Crystal  Space group  Method  E_f [eV atom⁻¹]  observed
Zn6Ni23FeO30  Cm  r2SCAN+U  -1.3  -
hexagonal Ni₃Fe₂Ca  P6/mmm, no. 191  PBEsol  0.0  -
calcium ferrite-type CaAl₂O₄  -  r2SCAN  -3.3  CaAl2O4 (P21/c): formation enthalpy = -2327 kJ/mol (298 K)
Mg6GeSe8  Fm-3m  r2SCAN  -1.2  -
monoclinic InScCu₂Sr₄O₆Se₂  P2₁/m, no. 11  r2SCAN  -2.4  -
triclinic Ni₂CdSm₄CaO₁₂  P1̄, no. 2  r2SCAN  -2.6  -
CaLaCu3Si  Cmmm  r2SCAN  -0.3  -
triclinic Zr₃Th₇O₂₀  P1̄, no. 2  r2SCAN  -4.0  -
Hf3Pb2B4  P-6m2  r2SCAN  -0.7  -
cubic Pd₁₆Zr₆Si₇  Fm3̄m, no. 225  r2SCAN  -0.8  -
trigonal Cr₆CsTe₈  P3̄, no. 147  PBEsol  -0.2  -
orthorhombic HgCa₂Ba₆Se₃O₁₈  Immm, no. 71  HSE06  -2.0  -
Cu2GaAlO4  C2/c  HSE06  -1.8  -
triclinic Ca₈Ba₇LiO₁₆  P1, no. 1  r2SCAN0  -2.8  -
Hg3Ga2S6  P21  r2SCAN  -0.5  -
monoclinic Tc₅Ca₄O₂₀  C2/c, no. 15  r2SCAN  -2.1  -
rhombohedral Bi₁₇Se₂  R3̄m, no. 166  r2SCAN+rVV10  -0.1  -
monoclinic Sn₁₂Ge₁₁TeO₄₈  P2/m, no. 10  B3LYP  -1.6  -
orthorhombic Ru₈Ag₈O₂₇  C222, no. 21  r2SCAN  -0.7  -
tetragonal AlNaGeO₄  I4̄, no. 82  r2SCAN  -2.4  -
Sc8Ag4Ga3Sn  Pm-3m  r2SCAN  -0.5  -
In6Sb2As3P  P1  r2SCAN+rVV10  -0.3  -
orthorhombic Ti₂ScN₃  Immm, no. 71  r2SCAN  -2.0  -
tetragonal NbCu₆O₈  I422, no. 97  r2SCAN  -1.1  -